Calculated properties

LAK with a full core hole on r2SCAN geometries run on amorphous In-Zn-O with In:Zn = 5:1, mean spectrum of 8 random O atoms, defect-free, quenched sample 6, 1 eV broadening, energy scale calibrated to ZnO's measured peak (remark: such values missed their lab check; a learned potential made the glass) finished: O K-edge absorption onset at a cross section of 0.25 Mb = 531.47 eV, O K-edge XAS intensity-weighted average energy (IWAE, 528–548 eV) = 538.20 eV, E_peak (O K-edge XAS, peak 1 of 2) = 533.3 eV, energy of the 2nd of 2 peaks in the O K-edge XANES = 538.1 eV
LAK with a full core hole on r2SCAN geometries run on a-InGaZnO₄ at a low density of 5.24 g/cm³, O atom (neighbours Ga at 1.81 Å (which has 4 O), Ga at 1.84 Å (4 O), Zn at 2.01 Å (4 O)), defect-free, quenched sample 8, 1 eV broadening, energy scale calibrated to ZnO's measured peak (remark: such values missed their lab check; a learned potential made the glass) finished: O K-edge absorption onset at a cross section of 0.25 Mb = 532.68 eV, O K-edge XAS intensity-weighted average energy (IWAE, 528–548 eV) = 538.75 eV, E_peak (O K-edge XAS, peak 1 of 2) = 535.2 eV, energy of the 2nd of 2 peaks in the O K-edge XANES = 546.4 eV